{"formula": "isolated Ag adatom at the B-type step (triangular microfacet) on Pt(111)", "xc": "transition-state theory on r2SCAN+rVV10 with PBEsol's prefactor", "remark": "this method missed its lab check on barriers; the slab's magnetism may be an artefact; only a scale, as the barrier is under 3 kT", "per-path rate constant for adatom hopping on the terrace at 250 °C [s⁻¹]": 1.4e+11, "per-path rate constant for adatom hopping on the terrace at 400 °C [s⁻¹]": 2.3e+11}
{"formula": "3C-SiC:V (F-43m, [V] = 3.0×10²¹ cm⁻³, 6.25% of Si sites)", "case": "periodic array of neutral dopants, at the undoped r2SCAN lattice, site symmetry -42m, no spin-orbit coupling", "xc": "HSE06 on r2SCAN geometries", "remark": "not checked against measurements; another form is close in energy, and other methods may prefer it; one dopant per cell can't show mixed charge states", "free carriers per dopant in the host bands": 0.00}
{"formula": "dissociation of adsorbed NiCl2 into adsorbed NiCl and Cl on Ni(111)", "xc": "RPBE//rev-vdW-DF2", "remark": "this method puts whole depositions too far uphill", "reaction energy for separately adsorbed reactants and products [eV]": 0.12}
{"formula": "uncovered Nb(110) surface", "case": "reaction W(CO)6 → W(CO)5* + CO* (dissociative adsorption), 1.23 nm² cell", "xc": "r2SCAN+rVV10", "remark": "not checked against measurements", "adsorption energy before reaction (negative if bound) [eV]": -7.71}